amorphous InGaZnO4, H atom (neighbours Zn at 1.75 Å (which has 4 O), In at 1.85 Å (4 O); nearest O at 2.37 and 2.67 Å) at interstitial H (charge -1; as H on metal; nearest metals Zn at 1.8 Å, In at 1.8 Å, In at 2.6 Å, In at 3.2 Å and Ga at 3.3 Å) | LAK on r2SCAN geometries (remark: such values missed their lab check, which had only other elements; a learned potential made the glass; usually not the lowest form at this charge; includes a lasting rearrangement of the glass) | NQCC C_Q for ²H 0.049 MHz | quadrupolar asymmetry parameter ηQ 0.67